Calculated properties

HISS + transition-state theory with a kT/h prefactor run on Ge DB backed by three Ge atoms near the Ge(001)/GeO₂ interface, 0.9 Å into the Ge from interface 1, total charge 0, reaction: Ge-H → bare Ge + H in a nearby bond (remark: one path at one site in one model; not checked against measurements) finished: log10 of the zero-point-corrected forward rate per second (at 125 °C) = -15.8, log10 of the zero-point-corrected forward rate per second (at 400 °C) = -3.8, log10 of the zero-point-corrected reverse rate per second (at 125 °C) = 2.8, log10 of the zero-point-corrected reverse rate per second (at 400 °C) = 7.2
r2SCAN ΔSCF on r2SCAN+rVV10 geometries run on clean β-Ga₂O₃(010) surface, surface O atom (bonded to Ga, and to Mo of the adsorbate; 1.0 Å above the adsorbate-free surface's top heavy atom) beside reacted MoF6 (split into F4Mo (on Ga and O) and 2 × F (on Ga)), coverage 0.73 × 10¹⁴ cm⁻² (remark: its lab check passed, but had no case like this; the surface is metastable, as it has a lower form; other products may be lower) finished: initial-state part of the O 1s shift (relative to the substrate's own line) = 2.58 eV
GGA-PBEsol run on cubic yttrium oxide [Ia3̄, No. 206], tantalum in an interstitial position, at the global minimum of its migration energy profile (remark: not checked against measurements) finished: relaxation volume (charge +2, Fermi level at the valence band top) = 13.3 Å³, relaxation volume (charge +2, Fermi level at the conduction band bottom) = 21.5 Å³
HSE06-D3(BJ)//r2SCAN+rVV10 run on OH-covered a-InGaZnO₄ with 6.9 OH sites per nm², reaction OH* + MeOH → OMe* + H2O (surface group's replacement), computational cell spanning 1.16 nm^2 (remark: not checked against measurements; one patch of a glass that a learned potential made) finished: adsorption energy before reaction (negative if bound) = -0.90 eV, reaction energy (from the separated reactants to the separated products) = 0.02 eV, reaction energy (from the separated reactants to the separated products, at the best site found) = -0.05 eV, reaction energy (from the separated reactants to the adsorbed products, before desorption) = -0.60 eV, desorption energy of the gaseous product = 0.62 eV
r2SCAN on r2SCAN+rVV10 geometries run on H-containing amorphous SiOCN (11 at.% H, simulated as Si₄₀O₄₀N₁₈C₁₀H₁₄), reaction Si-N + H2S → Si-SH + H-N of one molecule with one Si-N bond, N bound to 3 Si is displaced from Si with 2 O and 2 N ligands, at a single representative 1.74 Å bond forming Si–N–Si angles of 107° and 124° (remark: barely checked against measurements; the glass is a bond-switching model; probably about 0.2 eV too low, to judge by coupled cluster on molecules) finished: transition-state energy (relative to the free gas and the empty glass) = 2.52 eV, activation barrier (from the molecule's lowest state beside the bond) = 2.81 eV
HSE06 (relaxed in HSE06) run on H_i in a-In-Ga-Sn-O (In:Ga:Sn = 4:1:1), 155-atom model no. 6, EF = E_CBM, chemical potential from ½H₂ (remark: a learned potential made the glass; not checked against measurements) finished: formation energy at the most stable site (charge +1) = -1.65 eV, formation energy at the most stable site (charge -1, counting only the hydride at -1) = 1.11 eV
r2SCAN+rVV10//rev-vdW-DF2 run on C2 adsorbed on the Si-terminated NbSi₂(101̄2) surface precovered with 11.7 Si atoms/nm², periodic surface cell of 1.53 square nanometres (remark: the same calculation in rev-vdW-DF2 missed its lab check on clean surfaces; the surface itself rearranges; the layer rearranges into a lower form than its reference) finished: formation energy (against CH4(g) and H2(g)) = 4.16 eV, change in adsorption energy from the clean surface (positive if weaker) = 0.53 eV
r2SCAN with semicore states run on amorphous In-Ga-Zn oxide (In:Ga:Zn = 5:1:6), O atom (bonded to 1 In, 1 Ga and 1 Zn at 1.83 to 2.09 Å), defect-free, quenched sample 5 (remark: such values missed their lab check; a learned potential made the glass) finished: quadrupole coupling C_Q of ¹⁷O = 4.70 MHz
rev-vdW-DF2//r2SCAN+rVV10 run on MgF2(110), reaction Mg(SCH3)* + F* + CH3SH(g) → Mg(SCH3)2* + HF(g) at a top Mg atom (originally bonded to 5 F), 1.58 nm² cell (remark: not checked against measurements; a state may be metastable) finished: reaction energy of the ligand's uptake = 1.53 eV
GGA-PBEsol run on diffusion of the Rh vacancy along the Σ5 (310)[001] symmetric tilt grain boundary in CsCl-type RhAl (remark: not checked against measurements) finished: segregation energy from the same defect in bulk RhAl (negative if bound) = -0.16 eV
PBEsol on r2SCAN geometries run on W (tungsten) [Pm3̄n, No. 223], substitutional rhenium impurity, most stable of the symmetry-inequivalent sites (remark: not checked against measurements) finished: solution energy (against bulk Re) = -0.25 eV
RPBE run on GeH₄ on unpassivated, bare Pd(111), coverage 0.95 per nm², reacted: split into GeH (on Pd) and 3 × H (on Pd), 3 Ge-H bonds opened (remark: the same calculation in r2SCAN+rVV10 missed its lab check) finished: reactive adsorption energy from the gas (negative if exothermic) = -2.70 eV
r2SCAN-D4/SMD//B3LYP-D4 with 12 explicit outer waters run on C₂O₄²⁻ binding to [Ce(H₂O)₈]³⁺ in water to give [Ce(C₂O₄)(H₂O)₇]⁺ with release of H₂O, ligand, in any protonation state: oxalate (remark: the same calculation in ωB97M-V/SMD missed its lab check; the method's mean absolute error on like measurements is 2.9 log units; Ce's f orbital was held fixed, which can move it by several kJ/mol) finished: log10 of the binding constant at 25 °C = 8.3
RPBE//rev-vdW-DF2 run on surface step Si₃H₈(ads) → SiH₃SiH₂(ads) + SiH₃(ads) on Co/Si-terminated CoSi(100) with a preadsorbed acac coverage of 2.6 nm⁻², 1.56 nm² cell, acac: acetylacetonate finished: reverse activation barrier from the separately adsorbed products = 0.86 eV, energy of the transition state relative to the gas-phase reactant = 0.81 eV
r2SCAN meta-GGA run on an extra Hf atom in amorphous Ru72B28, relaxed from the largest voids, mean over sites (remark: a learned potential made the glass) finished: Bader charge of Hf (at rest) = 1.74 e, Bader volume of Hf (at rest) = 11.8 Å³, magnetic moment of Hf (at rest) = 0 μB, distance from Hf to its nearest atom (at rest) = 2.50 Å
r2SCAN+rVV10 run on a-CaMgSi₂O₆, reaction Si-O + NH3 → Si-NH2 + H-O of one molecule with one Si-O bond, at one 1.62 Å bond picked for a low transition state, with the attacked Si bonded to 4 O, and the leaving O to 1 Si, 2 Mg and 1 Ca at angles of 77°, 96° and 147° to the bond (remark: this method missed its lab check on reaction energies; a learned potential made the glass; other bonds change too; the search is unsure in glasses with a metal; the attacked bond doesn't fully break) finished: free energy of reaction (each gas at 1 bar, 25 °C) = 1.33 eV, free energy of reaction (each gas at 1 bar, 400 °C) = 1.99 eV, free energy of reaction (each gas at 1 bar, 900 °C) = 2.84 eV